According to DFT-r2SCAN, K2MgSnTe4 in I-42m has a calculated direct band gap of 1.383 eV.
At the optB88-vdW level, an ultrathin sheet of W$_{2}$Mo$_{3}$S$_{2}$Se$_{8}$ in #8 (layer number N = 1) shows a calculated direct band gap of 1.543 eV.
At the r2SCAN+rVV10 level, an ultrathin sheet of In$_{2}$HfSe$_{3}$ in #11 (layer number N = 1) shows a calculated direct band gap of 0.785 eV.
According to r2SCAN+D4, a (100) slab of Ag$_{2}$InGaSe$_{2}$Te$_{2}$ in #5 (12.5 Å thick) has a calculated direct band gap of 0.618 eV.
At the DFT-HSE06 level, MgPb2S2Se in P3m1 shows a calculated direct band gap of 1.234 eV.
At the WC level, a sheet of Sn2HfF8 in C2/m (2 layers) shows a calculated direct band gap of 4.518 eV.
According to DFT-HSE06, a (11$\bar{2}$0) slab of Al$_{2}$B$_{2}$P$_{3}$Sb in #160 (3.7 Å thick) has a calculated direct band gap of 1.318 eV.
At the r2SCAN+D3(BJ) level, an ultrathin sheet of In$_{3}$GaTeSe$_{3}$ in #6 (layer number N = 1) shows a calculated direct band gap of 2.116 eV.
At the HSE12 level, a (010) slab of ordered InP$_{0.5}$As$_{0.5}$ in #8 (10.6 Å thick) shows a calculated direct band gap of 1.755 eV.
According to DFT-HSE06, a (100) slab of RbZnInAs$_{2}$ in #12 (13.5 Å thick) has a calculated direct band gap of 0.945 eV.
According to HISS, the (11-20) surface of Cd2Zn3STe4 in R3m (4.3 Å film) has a calculated direct band gap of 3.449 eV.
At the HSE12+SOC level, the (100) surface of Cs2PdS2 in Cmc21 (7.4 Å film) shows a calculated direct band gap of 1.834 eV.